Crystal & Case & Theory & Ionization energy [eV] \\
\hline
olivine manganese(III) phosphate (010) surface & O-terminated, with MnPO2 beneath, from the bulk band edges & r2SCAN+U & 8.18 \\